Computed values

Within r2SCAN molecular dynamics, one impact of a neutral 48 eV Ar atom on graphite(0001) (incident along the normal, aimed at a point 0.1 Å from the middle of the widest gap between the top atoms, on a line that passes 1.32 Å from C at the top and 1.36 Å from C at the top, slab at 0 K, depths below the host's highest atom, negative above it) (remark: one trajectory, not a mean) is found to have a change in potential energy ΔU at t = 0.9 fs of -0.02 eV, a change in potential energy ΔU at t = 5.1 fs of 0.46 eV, a change in potential energy ΔU at t = 9.5 fs of 3.84 eV, a change in potential energy ΔU at t = 14.2 fs of 15.85 eV, a change in potential energy ΔU at t = 16.4 fs of 22.14 eV and a change in potential energy ΔU at t = 22.6 fs of 28.23 eV. One impact of a neutral 25 eV He atom on bare W(100) (incident along the normal, on a line that passes 1.19 Å from W at the top and 1.11 Å from W 1.5 Å below the top, slab at 0 K, depths below the host's highest atom, negative above it) was studied in r2SCAN molecular dynamics (remark: one trajectory, not a mean), where its change in potential energy ΔU at t = 82.1 fs equals 1.27 eV.